At the r²SCAN level, HfVS4 (space group #82) (no spin) shows an electronic DOS in a window of about ±0.4 eV centered on the Fermi energy of 0.832 states/eV per atom. At the r²SCAN level, Bi3Ni2MnS6 (space group #12) shows an electronic DOS in a window of about ±0.4 eV centered on the Fermi energy of 0.379 states/eV per atom, a spin polarization near EF of 44.48 % and a maximum local spin moment of 3.097 Bohr magnetons.